First-principles data

| Crystal | Symmetry | Case | Method | Remark | Result |
|---|---|---|---|---|---|
| Nb2FeCrO8 | Imm2 | - | DFT-r2SCAN | - | maximum spin magnetic moment on a single atom 4.120 μB |
| Mg2CaHgSe4 | R3m | - | SevenNet-l3i5 (machine-learned potential) | without LO-TO splitting | top zone-centre optical mode 263 cm-1 |
| PdTe2 (palladium ditelluride) | P-3m1 | - | MS2 | - | density of states within about 0.2 eV of the Fermi energy 0.465 states/eV per atom; ⟨vF⟩ 6.681 10⁵ m/s |
| ordered Cd0.25Mg0.5Zn0.25S0.75Se0.25 | Cm | biaxial ε∥ = +2.4%, (001) plane | DFT-r2SCAN | - | cell length a 8.300 Å; unit-cell edge length b 8.291 Å; cell parameter along the c axis 5.479 Å; ρ_calc 3.537 g cm⁻³; average nearest-neighbor distance 2.432 Å; shortest S–neighbor distance in the first coordination shell 2.376 Å |
| ZnSiN2 (zinc silicon nitride) | P3m1 | +2.25% [11-20]/[1-100] shear strain | PBE0@PBE | - | calculated energy gap 2.66 eV |
| Pt3Zn3Sn2 | Pm | - | SevenNet-0 (machine-learned potential) | - | E_form -0.44 eV atom⁻¹ |
| ZnCa4O5 | R-3m | - | PW91 | doubtful: it includes the strain energy of another functional's geometry | E_form -2.76 eV atom⁻¹ |
| MgSn2O3 | - | sheet, +4% uniaxial strain along a shortest lattice vector, other dimensions held | HSE06@PBE | - | electron affinity 2.28 eV |